Compound	Space group	System	Theory	Remark	Result
BaPdO3	C2/m	-	TASK	doubtful	hole effective mass (harmonic mean over directions) 2.551 m_0
SrSn2Te3	Pmc21	-	DFT-PBEsol	-	hole effective mass (harmonic mean over directions) 0.357 m_0; Hill-averaged shear modulus G_H 18.16 GPa; VRH Young's modulus 46.24 GPa; ν_H 0.273; polycrystalline longitudinal elastic wave velocity v_l 3.105 km/s
LiVSe2	R3m	-	SCAN+rVV10	-	hole effective mass (harmonic mean over directions) 1.271 m_0
Mg5S4Se	I4/mmm	-	rSCAN	-	hole effective mass (harmonic mean over directions) 0.505 m_0
Be2HgZnTe4	Cm	-	DFT-r2SCAN	-	hole effective mass (harmonic mean over directions) 0.301 m_0
InAl2Ga2Sb5	Imm2	-	DFT-r2SCAN	-	hole effective mass (harmonic mean over directions) 0.120 m_0; optical transition energy (median) 3.538 eV; InAl4Sb5–InGa4Sb5 mixing energy (Imm2 endmembers as reference) 3.201 meV/atom
Ge4SSe3	P21/m	-	rVV10	-	hole effective mass (harmonic mean over directions) 0.505 m_0; Hill-averaged shear modulus G_H 15.31 GPa; VRH Young's modulus 38.96 GPa; ν_H 0.272
AgZnPS4	I-4	-	DFT-PBEsol	-	hole effective mass (harmonic mean over directions) 0.725 m_0; Hill-averaged shear modulus G_H 17.56 GPa; VRH Young's modulus 46.07 GPa; elastic stiffness coefficient c11 57.76 GPa; elastic stiffness coefficient c12 23.37 GPa
Pb2GeBr6	P-31m	two-dimensional structure, 2 layers	DFT (LDA)	-	hole effective mass (harmonic mean over directions) 2.619 m_0
CdI2	R-3m	two-dimensional structure, 3 layers	DFT (LDA)	-	hole effective mass (harmonic mean over directions) 0.833 m_0
K2MgSnTe4	I-42m	-	SOGGA	-	hole effective mass (harmonic mean over directions) 0.560 m_0; Hill-averaged shear modulus G_H 12.33 GPa; VRH Young's modulus 30.65 GPa; elastic stiffness coefficient c11 33.92 GPa; elastic stiffness coefficient c12 11.83 GPa
Pb4SnS5	I4/m	-	r2SCAN+rVV10	doubtful: the gap is so narrow that the bands may be inverted	hole effective mass (harmonic mean over directions) 0.105 m_0
Ba3CaSe4	Cmmm	-	DFT-HSE06	-	hole effective mass (harmonic mean over directions) 0.465 m_0
Mg2Al3GaO8	R-3m	-	DFT-r2SCAN	doubtful	hole effective mass (harmonic mean over directions) 2.147 m_0
SrZnO2	P3121	-	DFT-PBEsol	-	hole effective mass (harmonic mean over directions) 2.770 m_0; Hill-averaged shear modulus G_H 30.51 GPa; VRH Young's modulus 83.13 GPa; elastic stiffness coefficient c11 148.5 GPa; elastic stiffness coefficient c12 94.53 GPa; elastic stiffness coefficient c13 73.89 GPa
CaIn2S4	I422	-	DFT-r2SCAN	-	hole effective mass (harmonic mean over directions) 0.795 m_0
YScInN3	P4/nmm	-	DFT (LDA)	-	hole effective mass (harmonic mean over directions) 0.375 m_0
Cu2BiSbS2F4	Amm2	-	vdW-DF-cx	doubtful: it relaxed to a cell whose proportions differ from the given one's by over 8%	hole effective mass (harmonic mean over directions) 3.364 m_0; CuBiSF2–CuSbSF2 mixing energy (Cmcm endmembers as reference) 1.958 meV/atom
PdTl2Br2Cl4	I4/mmm	-	DFT-PBEsol	-	hole effective mass (harmonic mean over directions) 0.964 m_0
In2Al3P4Sb	R3m	-	LAK	-	hole effective mass (harmonic mean over directions) 0.297 m_0
Ra2ScSbO6	Fm-3m	-	DFT-PBEsol	doubtful	hole effective mass (harmonic mean over directions) 1.296 m_0
SrCaMo2O8	I-4	-	DFT-PBEsol	doubtful	hole effective mass (harmonic mean over directions) 2.274 m_0
Ga2Al3As3Sb2	Imm2	-	DFT (LDA)	-	hole effective mass (harmonic mean over directions) 0.125 m_0
InAl4Sb5	Imm2	-	DFT-PBEsol	-	hole effective mass (harmonic mean over directions) 0.160 m_0; optical transition energy (median) 3.358 eV